Calculated properties

Crystal & Symmetry & Functional & Volume [Å³ per atom] \\
\hline
Ti2GaC & R3m & DFT-PBEsol & 13 \\